Simulation summary

Task: estimate the r2SCAN+rVV10 with HSE06 band edges result for Ge_{As} in CaAs (#189) (4h site at (1/3, 2/3, 0.22)) (remark: further charges may be stable).
Answer: (+/0) level relative to the valence band maximum 0.05 eV and donor ionization energy (+/0) 0.33 eV

Q: What does r2SCAN with HSE06 band edges give for C on As's site in CuGa2AsSe2 (I-4m2)?
A: The acceptor ionization energy (0/-) is 0.05 eV and the (0/-) level's depth below the conduction band minimum is 0.83 eV.

Task: estimate the r2SCAN with HSE06 band edges result for V_{Ba} in BaY2Si2O7F2 (#2).
Answer: (-/2-) level relative to the valence band maximum 2.00 eV and (-/2-) level's depth below the conduction band minimum 4.93 eV

Task: estimate the PBE0 result for S_{O}-Al_{Hf} in monoclinic HfO2 (#14) (remark: the host may rearrange around Al_Hf–S_O(+5); Al_Hf–S_O(+5) may not be converged; a level of Al_Hf–S_O may be missing).
Answer: (5+/3+) level relative to the valence band maximum 1.25 eV

Q: What does r2SCAN with HSE06 band edges give for O_{N} in Sr2CaBN3 (#123) (Wyckoff position 1a (0, 0, 0)) (remark: further charges may be stable)?
A: The (+/0) level relative to the valence band maximum is 1.70 eV and the donor ionization energy (+/0) is 0.00 eV.

Q: What does DFT-HSE06 give for Al_{Ge} in β-Ge3N4 (#176) (remark: further charges may be stable)?
A: The acceptor ionization energy (0/-) is 0.77 eV and the (0/-) level's depth below the conduction band minimum is 2.94 eV.

Task: estimate the r2SCAN with HSE06 band edges result for Pr_{Sr} in Ruddlesden-Popper Sr2TiO4 (remark: Its formation energy is below zero at every Fermi level, so either the crystal takes up this defect in bulk, or a competing phase that would limit it isn't listed; 4f levels left out).
Answer: (+/0) level relative to the valence band maximum 3.52 eV and donor ionization energy (+/0) 0.00 eV

Q: What does DD-RSH-CAM give for Mg_{Na} in NaRhZrO4 (#74)?
A: The (+/0) level relative to the valence band maximum is 2.83 eV and the donor ionization energy (+/0) is 1.91 eV.

Task: estimate the DFT-HSE06 result for Y_{i} in Y4Al2O9 (#14).
Answer: acceptor ionization energy (0/-) 5.54 eV, (0/-) level's depth below the conduction band minimum 0.58 eV, (-/3-) level relative to the valence band maximum 6.12 eV and (-/3-) level's depth below the conduction band minimum 0.01 eV

Q: What does DFT-HSE06 give for C_{O} in BaSn2O2(OH)2 (#11) (Wyckoff position 2e at (0.79, 0.25, 0.71))?
A: The (2+/0) level relative to the valence band maximum is 0.76 eV, the (2+/0) level's depth below the conduction band minimum is 1.89 eV, the (0/2-) level relative to the valence band maximum is 2.56 eV and the (0/2-) level's depth below the conduction band minimum is 0.09 eV.

Task: estimate the DFT-HSE06 result for H_{i} in Hg3CdS4 (#31).
Answer: (+/0) level relative to the valence band maximum 0.89 eV and donor ionization energy (+/0) 0.00 eV

Q: What does r2SCAN+rVV10 with HSE06 band edges give for V_{Te} in TlBiTe2 (#166) (remark: further charges may be stable)?
A: The (2+/0) level relative to the valence band maximum is 0.43 eV, the (2+/0) level's depth below the conduction band minimum is 0.24 eV, the (0/2-) level relative to the valence band maximum is 0.53 eV and the (0/2-) level's depth below the conduction band minimum is 0.14 eV.

Q: What does DFT-HSE06 give for La on Ba's site in BaCa(CO3)2 (P21/m)?
A: The (+/-) level relative to the valence band maximum is 4.89 eV, the (+/-) level's depth below the conduction band minimum is 1.83 eV, the (-/2-) level relative to the valence band maximum is 6.16 eV, the (-/2-) level's depth below the conduction band minimum is 0.56 eV, the (2-/3-) level relative to the valence band maximum is 6.28 eV and the (2-/3-) level's depth below the conduction band minimum is 0.44 eV.

Q: What does DFT-HSE06 give for Mn_{Cu} in Ag3Cu3P2S8 (#1) (Wyckoff position 1a (0.49, 0.86, 0.75))?
A: The (+/0) level relative to the valence band maximum is 1.86 eV, the donor ionization energy (+/0) is 0.48 eV, the (0/2-) level relative to the valence band maximum is 2.25 eV and the (0/2-) level's depth below the conduction band minimum is 0.09 eV.

Q: What does r2SCAN+rVV10 with HSE06 band edges give for interstitial Sn in SnPO3F (P21/c)?
A: The (-/2-) level relative to the valence band maximum is 3.53 eV and the (-/2-) level's depth below the conduction band minimum is 0.92 eV.

Q: What does r2SCAN with HSE06 band edges give for H_{i} in Sr2TaN3 (#15)?
A: The (+/-) level relative to the valence band maximum is 2.25 eV and the (+/-) level's depth below the conduction band minimum is 1.26 eV.